Simulation summary

Formula, Symmetry, Theory, Result
Nb3MnFe2, No. 123, DFT-PBEsol, elastic constant C33 329.3 GPa; elastic constant C44 61.06 GPa; Poisson's ratio (Hill average) 0.357; longitudinal speed of sound in a polycrystal 6.012 km/s; transverse speed of sound in a polycrystal 2.834 km/s; elastic Debye temperature 394.6 K
HfPdAgAl, P42/mmc, MACE-MPA-0 (machine-learned potential), volume 17.2 Å³/atom